First-principles data

DFT-r2SCAN gives a Zn atom (bonded to 4 O; 3.83 Å from the defect) at interstitial H (charge -1; as a hydroxyl; nearest metals Zn at 2.4 Å, Zn at 2.5 Å, Ga at 2.5 Å, Ga at 2.8 Å and In at 3.2 Å) in amorphous InGaZnO_x (In/Ga/Zn molar ratio 1/1/4) (remark: such values missed their lab check; a learned potential made the glass; it may ionize in a larger cell; metals trap two of the electrons, and in HSE06 such forms are almost never as stable as charge +1; includes a lasting rearrangement of the glass; the sign means little, as η is near 1) a C_Q(⁶⁷Zn) of 24.1 MHz and a quadrupolar asymmetry parameter η$_Q$ of 0.91.

LAK on r2SCAN geometries gives a Zn atom (neighbours O at 1.89, 1.90 and 2.33 Å; H at 1.66 Å; nearest metal Zn at 2.60 Å; 1.66 Å from the defect) at an O vacancy holding one H (charge -1; as H on metal; the missing O was bonded to 1 In and 3 Zn; nearest metals Zn at 1.9 Å, Zn at 2.0 Å, Zn at 2.1 Å, In at 2.1 Å and Zn at 3.0 Å) in amorphous In-Zn oxide (In:Zn = 1:3) (remark: such values missed their lab check; a learned potential made the glass; it may ionize in a larger cell; metals trap two of the electrons, and in HSE06 such forms are almost never as stable as charge +1) a C_Q(⁶⁷Zn) of 34.7 MHz and a quadrupolar asymmetry parameter η$_Q$ of 0.61.

LAK on r2SCAN geometries predicts that a Zn atom (bonded to 4 O; 3.61 Å from the defect) at an O vacancy holding one H (charge -1; as H on metal; the missing O was bonded to 3 In; nearest metals In at 2.1 Å, In at 2.1 Å, In at 2.2 Å, Ga at 3.3 Å and In at 3.3 Å) in amorphous InGaZnO_x (In/Ga/Zn molar ratio 2/1/2) (remark: such values missed their lab check; a learned potential made the glass; metals trap two of the electrons, and in HSE06 such forms are almost never as stable as charge +1; the sign means little, as η is near 1) has a C_Q(⁶⁷Zn) of 25.5 MHz.

HSE06 on r2SCAN geometries gives a Zn atom (bonded to 4 O; 3.44 Å from the defect) at an O vacancy (charge +2; the missing O was bonded to 2 In and 1 Ga; nearest metals In at 2.5 Å, In at 2.6 Å, Ga at 2.6 Å, Ga at 3.2 Å and Zn at 3.2 Å) in a-InGaZnO$_4$ obtained at a quenching rate of 3 K ps⁻¹ (remark: such values missed their lab check; a learned potential made the glass) a C_Q(⁶⁷Zn) of 20.4 MHz.

LAK on r2SCAN geometries gives a Zn atom (bonded to 5 O; 3.82 Å from the defect) at an O vacancy holding two H (charge +2; as one H on metal and a hydroxyl; the missing O was bonded to 3 In and 1 Ga; nearest metals Ga at 1.8 Å, In at 2.3 Å, In at 2.3 Å, In at 2.3 Å and In at 3.5 Å) in amorphous InGaZnO_x (In/Ga/Zn molar ratio 5/1/3) (remark: such values missed their lab check; a learned potential made the glass) a C_Q(⁶⁷Zn) of -6.8 MHz.

HSE06 on r2SCAN geometries gives a Zn atom (bonded to 4 O; 3.55 Å from the defect) at interstitial H (charge -1; as H on metal; nearest metals Ga at 1.6 Å, Zn at 2.1 Å, In at 3.1 Å, Zn at 3.2 Å and In at 3.3 Å) in amorphous InGaZnO_x (In/Ga/Zn molar ratio 3/1/2) (remark: such values missed their lab check; a learned potential made the glass; usually not the lowest form at this charge; includes a lasting rearrangement of the glass) a C_Q(⁶⁷Zn) of 35.3 MHz.

r2SCAN with semicore states gives a Zn atom (bonded to 4 O at 1.88 to 2.09 Å) in amorphous gallium zinc oxide with an atomic Ga:Zn ratio of 1:5 (quenched structure 1, no defects) (remark: such values missed their lab check; a learned potential made the glass) a C_Q(⁶⁷Zn) of -25.2 MHz.

DFT-r2SCAN predicts that a Zn atom (bonded to 4 O; 2.53 Å from the defect) at interstitial H (charge -1; as H on metal; nearest metals Ga at 1.8 Å, In at 1.8 Å, Zn at 2.5 Å, In at 2.8 Å and Ga at 2.8 Å) in amorphous InGaZnO_x (In/Ga/Zn molar ratio 4/2/3) (remark: such values missed their lab check; a learned potential made the glass; usually not the lowest form at this charge) has a C_Q(⁶⁷Zn) of -40.6 MHz and a quadrupolar asymmetry parameter η$_Q$ of 0.48.

DFT-r2SCAN gives a Zn atom (bonded to 4 O; 3.62 Å from the defect) at an O vacancy (charge 0; the missing O was bonded to 1 In and 2 Ga; nearest metals In at 1.5 Å, Ga at 1.7 Å, Ga at 2.8 Å, Zn at 3.2 Å and Zn at 3.3 Å) in amorphous InGaZnO_x (In/Ga/Zn molar ratio 2/1/1) (remark: such values missed their lab check; a learned potential made the glass) a C_Q(⁶⁷Zn) of -22.6 MHz and a quadrupolar asymmetry parameter η$_Q$ of 0.74.

HSE06 on r2SCAN geometries gives a Zn atom (bonded to 4 O; 3.46 Å from the defect) at an O vacancy holding two H (charge 0; as two H on metals; the missing O was bonded to 2 In and 2 Zn; nearest metals In at 2.1 Å, Zn at 2.2 Å, Zn at 2.3 Å, In at 2.3 Å and Zn at 3.3 Å) in amorphous In-Zn oxide (In:Zn = 2:1) (remark: such values missed their lab check; a learned potential made the glass) a C_Q(⁶⁷Zn) of 38.8 MHz.

LAK on r2SCAN geometries predicts that a Zn atom (bonded to 4 O; 2.52 Å from the defect) at interstitial H (charge -1; as a hydroxyl; nearest metals Zn at 2.4 Å, Zn at 2.5 Å, In at 2.6 Å, Zn at 2.7 Å and In at 2.9 Å) in amorphous indium zinc oxide with an atomic In:Zn ratio of 1:5 (remark: such values missed their lab check; a learned potential made the glass; it may ionize in a larger cell; metals trap two of the electrons, and in HSE06 such forms are almost never as stable as charge +1) has a C_Q(⁶⁷Zn) of 23.5 MHz.

LAK on r2SCAN geometries gives a Zn atom (neighbours O at 1.90, 1.92, 1.93 and 2.14 Å; nearest metal Zn at 2.84 Å; 2.73 Å from the defect) at interstitial H (charge +1; as a hydroxyl; nearest metals Ga at 2.5 Å, Zn at 2.7 Å, In at 2.8 Å, Ga at 3.4 Å and Ga at 3.4 Å) in amorphous In-Ga-Zn oxide (In:Ga:Zn = 1:3:2) (remark: such values missed their lab check; a learned potential made the glass) a C_Q(⁶⁷Zn) of 30.3 MHz and a quadrupolar asymmetry parameter η$_Q$ of 0.59.

DFT-r2SCAN predicts that a Zn atom (bonded to 4 O; to 5 O without the defect; 2.36 Å from the defect) at an O vacancy (charge +2; the missing O was bonded to 1 In and 3 Zn; nearest metals Zn at 2.0 Å, In at 2.3 Å, Zn at 2.4 Å, Zn at 2.5 Å and In at 3.6 Å) in amorphous In-Ga-Zn oxide (In:Ga:Zn = 5:1:6) (remark: such values missed their lab check; a learned potential made the glass) has a C_Q(⁶⁷Zn) of 26.1 MHz and a quadrupolar asymmetry parameter η$_Q$ of 0.87.

HSE06 on r2SCAN geometries gives a Zn atom (bonded to 5 O; 2.87 Å from the defect) at an O vacancy holding one H (charge +1; as H on metal; the missing O was bonded to 4 In; nearest metals In at 2.2 Å, In at 2.3 Å, In at 2.5 Å, In at 2.7 Å and Zn at 2.9 Å) in amorphous indium zinc oxide with an atomic In:Zn ratio of 5:1 (remark: such values missed their lab check; a learned potential made the glass; the sign means little, as η is near 1) a C_Q(⁶⁷Zn) of 25.1 MHz.

r2SCAN with semicore states predicts that a Zn atom (bonded to 3 O at 1.87 to 1.96 Å) in amorphous InGaZnO_x (In/Ga/Zn molar ratio 1/3/6) (quenched structure 2, no defects) (remark: such values missed their lab check; a learned potential made the glass) has a C_Q(⁶⁷Zn) of 52.4 MHz.

DFT-r2SCAN gives a Zn atom (bonded to 4 O; 3.40 Å from the defect) at interstitial H (charge -1; as H on metal; nearest metals In at 1.9 Å, In at 2.0 Å, In at 2.7 Å, Zn at 2.9 Å and In at 3.2 Å) in amorphous InGaZnO_x (In/Ga/Zn molar ratio 3/1/1) (remark: such values missed their lab check; a learned potential made the glass; usually not the lowest form at this charge; includes a lasting rearrangement of the glass) a C_Q(⁶⁷Zn) of 31.8 MHz and a quadrupolar asymmetry parameter η$_Q$ of 0.49.

DFT-r2SCAN predicts that a Zn atom (bonded to 4 O; 3.62 Å from the defect) at an O vacancy (charge 0; the missing O was bonded to 2 In and 2 Zn; nearest metals Zn at 1.7 Å, In at 2.0 Å, In at 2.1 Å, Zn at 2.4 Å and In at 3.2 Å) in amorphous In-Ga-Zn oxide (In:Ga:Zn = 1:1:2) (remark: such values missed their lab check; a learned potential made the glass; the sign means little, as η is near 1) has a C_Q(⁶⁷Zn) of -17.2 MHz and a quadrupolar asymmetry parameter η$_Q$ of 0.95.

LAK on r2SCAN geometries gives a Zn atom (bonded to 4 O; 3.20 Å from the defect) at interstitial H (charge -1; as a hydroxyl; nearest metals Zn at 2.2 Å, In at 2.4 Å, In at 2.6 Å, Ga at 2.7 Å and Zn at 3.2 Å) in amorphous In-Ga-Zn oxide (In:Ga:Zn = 4:1:1) (remark: such values missed their lab check; a learned potential made the glass; the structure isn't a minimum in HSE06; metals trap two of the electrons, and in HSE06 such forms are almost never as stable as charge +1; includes a lasting rearrangement of the glass) a C_Q(⁶⁷Zn) of 27.2 MHz.

LAK on r2SCAN geometries predicts that a Zn atom (bonded to 4 O; 2.59 Å from the defect) at an O vacancy (charge 0; the missing O was bonded to 2 Ga and 2 Zn; nearest metals Ga at 1.6 Å, Ga at 1.7 Å, Zn at 2.6 Å, Zn at 2.8 Å and Zn at 3.3 Å) in amorphous gallium zinc oxide with an atomic Ga:Zn ratio of 1:2 (remark: such values missed their lab check; a learned potential made the glass; includes a lasting rearrangement of the glass) has a C_Q(⁶⁷Zn) of 28.1 MHz.

DFT-r2SCAN gives a Zn atom (bonded to 5 O; 3.98 Å from the defect) at interstitial H (charge -1; as H on metal; nearest metals In at 1.7 Å, In at 2.0 Å, Ga at 2.6 Å, Ga at 2.7 Å and Ga at 3.5 Å) in amorphous InGaZnO_x (In/Ga/Zn molar ratio 3/2/1) (remark: such values missed their lab check; a learned potential made the glass; usually not the lowest form at this charge; the sign means little, as η is near 1) a C_Q(⁶⁷Zn) of 28.2 MHz and a quadrupolar asymmetry parameter η$_Q$ of 0.99.